Calculated properties

Calculations on interstitial H at the coincidence interface of B20 CoSi(001) with Ti-terminated TiN(111) (interfacial solute density of one atom per 1.15 nm², 6:15 surface cells in coincidence at 0°, TiN side strained by 1.5% and -2.4%) with r2SCAN (remark: not checked against measurements; an idealized interface, with no sites tried inside the TiN; the host has moments that may be an artifact; the interface was relaxed in a higher electronic state; the conductor would break within itself first) yield an E_seg,FS (interstitial site in bulk CoSi, solute on the CoSi fracture surface, negative if favourable) of -1.29 eV.